Calculations on the jump of one host Al atom into a neighboring Al vacancy in Al5W in P6322 (2.81 Å jump with fractional vector 0.33, 0.67, 0, from the 2b Al site to the 2d Al site) with RPBE + a wind-force scattering model (remark: the same calculation in r2SCAN missed its lab check; its sign is often wrong in transition metals) yield an electron-wind coefficient K = Z*_wind ρ for current along the jump (negative for a push along the electron flow) of -40 micro-ohm cm.
Calculations on the migration of a lattice Si atom into a neighboring V_Si site in orthorhombic TiSi2 in Cmcm (migration path of length 3.15 Å and fractional vector [0, -0.19, 0.5], initial site Si 4c with closest neighbor Si at 2.38 Å, final site Si 4c with closest neighbor Si at 2.51 Å) with r2SCAN + a wind-force scattering model (remark: this method missed its lab check; the scattering model may not suit this case; the calculated sign isn't robust; its sign is often wrong in transition metals) yield an electron-wind coefficient K = Z*_wind ρ for current along the jump (negative for a push along the electron flow) of -10 micro-ohm cm, an electron-wind force coefficient K, Z_wind × ρ, b-axis current (minus sign means driven along the electron flow) of 25 micro-ohm cm and a wind-force parameter K = Z*_w ρ for c-axis current (negative when the electron wind pushes the atom along the electron flow) of -85 micro-ohm cm.
With r2SCAN + a wind-force scattering model, we obtain for the hop of a single Zr impurity into an adjacent Ru vacancy in hexagonal Ru in P63/mmc (migration path of 2.7 Å, initial-to-final site vector (1, 1, 0) in crystal coordinates) (remark: this method missed its lab check; its sign is often wrong in transition metals) an electron-wind coefficient K = Z*_wind ρ for current along the jump (negative for a push along the electron flow) of 57 micro-ohm cm.
With PBEsol + a wind-force scattering model, we obtain for the jump of one solute Ir atom into a neighboring Au vacancy in Au in Fm-3m (2.92 Å jump with fractional vector 0, 0.5, 0.5) (remark: the same calculation in r2SCAN missed its lab check; may depend on the cell's size) an electron-wind coefficient K = Z*_wind ρ for current along the jump (negative for a push along the electron flow) of -369 micro-ohm cm.
Calculations on the jump of one solute Zn atom into a neighboring Ag vacancy in Ag in Fm-3m (2.9 Å jump with fractional vector 0, 0.5, 0.5) with PBEsol + a wind-force scattering model (remark: the same calculation in r2SCAN missed its lab check) yield an electron-wind coefficient K = Z*_wind ρ for current along the jump (negative for a push along the electron flow) of -146 micro-ohm cm.
Calculations on the migration of a lattice Ru atom into a neighboring V_Ru site in cubic RuAl in Pm-3m (migration path of 2.98 Å, initial-to-final site vector (1, 0, 0) in crystal coordinates) with LAK + a wind-force scattering model (remark: the same calculation in r2SCAN missed its lab check; its sign is often wrong in transition metals) yield an electron-wind coefficient K = Z*_wind ρ for current along the jump (negative for a push along the electron flow) of -143 micro-ohm cm.
With PBEsol + a wind-force scattering model, we obtain for the hop of a single Ru impurity into an adjacent Al vacancy in cubic Al in Fm-3m (migration path of 2.83 Å, initial-to-final site vector (0, 0.5, 0.5) in crystal coordinates) (remark: the same calculation in r2SCAN missed its lab check) an electron-wind coefficient K = Z*_wind ρ for current along the jump (negative for a push along the electron flow) of -910 micro-ohm cm.
With LAK + a wind-force scattering model, we obtain for the jump of one host Al atom into a neighboring Al vacancy in NiAl in Pm-3m (2.86 Å jump with fractional vector 1, 0, 0) (remark: the same calculation in r2SCAN missed its lab check; the calculated sign isn't robust; its sign is often wrong in transition metals) an electron-wind coefficient K = Z*_wind ρ for current along the jump (negative for a push along the electron flow) of 28 micro-ohm cm.
With LAK + a wind-force scattering model, we obtain for the migration of a lattice Al atom into a neighboring V_Al site in orthorhombic Al2Ti in Cmmm (Al(2b) → Al(2d) hop, 2.8 Å, fractional jump vector (0.5, 0, 0.5), a < b) (remark: the same calculation in r2SCAN missed its lab check; the scattering model may not suit this case; its sign is often wrong in transition metals) an electron-wind coefficient K = Z*_wind ρ for current along the jump (negative for a push along the electron flow) of -117 micro-ohm cm.
With r2SCAN + a wind-force scattering model, we obtain for the hop of a single Ti impurity into an adjacent Nb vacancy in cubic Nb in Im-3m (migration path of 2.86 Å, initial-to-final site vector (0.5, 0.5, 0.5) in crystal coordinates) (remark: this method missed its lab check; its sign is often wrong in transition metals) an electron-wind coefficient K = Z*_wind ρ for current along the jump (negative for a push along the electron flow) of 66 micro-ohm cm.
Calculations on the migration of a lattice Rh atom into a neighboring V_Rh site in orthorhombic Rh2Si in Pnma (Rh(4c) → Rh(4c), d = 2.77 Å, jump vector (0.32, -0.5, 0.13) in units of a, b, c, nearest neighbor Si at 2.47 Å from the initial site and 2.39 Å from the final site) with RPBE + a wind-force scattering model (remark: the same calculation in r2SCAN missed its lab check; its sign is often wrong in transition metals) yield an electron-wind coefficient K = Z*_wind ρ for current along the jump (negative for a push along the electron flow) of -248 micro-ohm cm.
With PBEsol + a wind-force scattering model, we obtain for the hop of a single Re impurity into an adjacent Mo vacancy in cubic Mo in Im-3m (migration path of 2.73 Å, initial-to-final site vector (0.5, 0.5, 0.5) in crystal coordinates) (remark: the same calculation in r2SCAN missed its lab check; the scattering model may not suit this case; its sign is often wrong in transition metals) an electron-wind coefficient K = Z*_wind ρ for current along the jump (negative for a push along the electron flow) of 46 micro-ohm cm.
Calculations on the migration of a lattice Pd atom into a neighboring V_Pd site in trigonal Pd2Al3 in P-3m1 (migration path of 4.22 Å, initial-to-final site vector (1, 1, 0) in crystal coordinates) with PBEsol + a wind-force scattering model (remark: the same calculation in r2SCAN missed its lab check; its sign is often wrong in transition metals; the jump passes through an intermediate minimum) yield an electron-wind coefficient K = Z*_wind ρ for current along the jump (negative for a push along the electron flow) of -277 micro-ohm cm.
With r2SCAN + a wind-force scattering model, we obtain for the migration of a lattice Al atom into a neighboring V_Al site in rhombohedral Al5Mo in R-3c (hop of 2.83 Å from Al Wyckoff position 12c to a symmetry-equivalent position, Δr = (-0.33, -0.67, 0) in reduced coordinates) (remark: this method missed its lab check; its sign is often wrong in transition metals) an electron-wind coefficient K = Z*_wind ρ for current along the jump (negative for a push along the electron flow) of -56 micro-ohm cm.
With r2SCAN + a wind-force scattering model, we obtain for the jump of one host Al atom into a neighboring Al vacancy in LiAl in Fd-3m (2.75 Å jump with fractional vector -0.25, 0.25, 0.25) (remark: this method missed its lab check; may be far off, as the crystal has few carriers) an electron-wind coefficient K = Z*_wind ρ for current along the jump (negative for a push along the electron flow) of -293 micro-ohm cm.
With RPBE + a wind-force scattering model, we obtain for the jump of one host Lu atom into a neighboring Lu vacancy in LuSi in Cmcm (3.58 Å jump with fractional vector -0.5, 0.22, -0.5) (remark: the same calculation in r2SCAN missed its lab check; its sign is often wrong in transition metals) an electron-wind coefficient K = Z*_wind ρ for current along the jump (negative for a push along the electron flow) of -172 micro-ohm cm.
Calculations on the migration of a lattice Mo atom into a neighboring V_Mo site in cubic Mo3Al in Pm-3n (migration path of 2.47 Å, initial-to-final site vector (0.5, 0, 0) in crystal coordinates) with RPBE + a wind-force scattering model (remark: the same calculation in r2SCAN missed its lab check; the calculated sign isn't robust; its sign is often wrong in transition metals) yield an electron-wind coefficient K = Z*_wind ρ for current along the jump (negative for a push along the electron flow) of -89 micro-ohm cm.
Calculations on the migration of a lattice Al atom into a neighboring V_Al site in orthorhombic Al6Re in Cmcm (Al site 8f → equivalent site, d = 2.51 Å, fractional (Δx, Δy, Δz) = (0, -0.26, -0.2)) with RPBE + a wind-force scattering model (remark: the same calculation in r2SCAN missed its lab check; the calculated sign isn't robust; its sign is often wrong in transition metals) yield an electron-wind coefficient K = Z*_wind ρ for current along the jump (negative for a push along the electron flow) of -13 micro-ohm cm.
With RPBE + a wind-force scattering model, we obtain for the migration of a lattice Zr atom into a neighboring V_Zr site in hexagonal Zr4Al3 in P6/mmm (2.58 Å hop from the Zr 2e site to a symmetry-equivalent site, Δr = (0, 0, 0.48) in fractional coordinates) (remark: the same calculation in r2SCAN missed its lab check; the scattering model may not suit this case; not relaxed in its magnetic state; its sign is often wrong in transition metals) an electron-wind coefficient K = Z*_wind ρ for current along the jump (negative for a push along the electron flow) of 362 micro-ohm cm.
With r2SCAN + a wind-force scattering model, we obtain for the hop of a single Ir impurity into an adjacent Ta vacancy in cubic Ta in Im-3m (migration path of 2.86 Å, initial-to-final site vector (0.5, 0.5, 0.5) in crystal coordinates) (remark: this method missed its lab check; its sign is often wrong in transition metals) an electron-wind coefficient K = Z*_wind ρ for current along the jump (negative for a push along the electron flow) of 67 micro-ohm cm.
With r2SCAN + a wind-force scattering model, we obtain for the migration of a lattice Zr atom into a neighboring V_Zr site in orthorhombic ZrSi in Cmcm (migration path of 3.44 Å, initial-to-final site vector (0, 0.29, -0.5) in crystal coordinates) (remark: this method missed its lab check; the calculated sign isn't robust; its sign is often wrong in transition metals) an electron-wind coefficient K = Z*_wind ρ for current along the jump (negative for a push along the electron flow) of 4 micro-ohm cm, an electron-wind force coefficient K, Z_wind × ρ, b-axis current (minus sign means driven along the electron flow) of 139 micro-ohm cm and a wind-force parameter K = Z*_w ρ for c-axis current (negative when the electron wind pushes the atom along the electron flow) of -315 micro-ohm cm.
With PBEsol + a wind-force scattering model, we obtain for the hop of a single Co impurity into an adjacent Rh vacancy in cubic Rh in Fm-3m (migration path of 2.69 Å, initial-to-final site vector (0, 0.5, 0.5) in crystal coordinates) (remark: the same calculation in r2SCAN missed its lab check; its sign is often wrong in transition metals) an electron-wind coefficient K = Z*_wind ρ for current along the jump (negative for a push along the electron flow) of 45 micro-ohm cm.
With LAK + a wind-force scattering model, we obtain for the jump of one solute Al atom into a neighboring Cu vacancy in Cu in Fm-3m (2.53 Å jump with fractional vector 0, 0.5, 0.5) (remark: the same calculation in r2SCAN missed its lab check) an electron-wind coefficient K = Z*_wind ρ for current along the jump (negative for a push along the electron flow) of -154 micro-ohm cm.
Calculations on the jump of one host Rh atom into a neighboring Rh vacancy in RhSi in P213 (2.89 Å jump with fractional vector -0.19, -0.31, 0.5) with LAK + a wind-force scattering model (remark: the same calculation in r2SCAN missed its lab check; may be far off, as the crystal has few carriers; its sign is often wrong in transition metals) yield an electron-wind coefficient K = Z*_wind ρ for current along the jump (negative for a push along the electron flow) of -190 micro-ohm cm.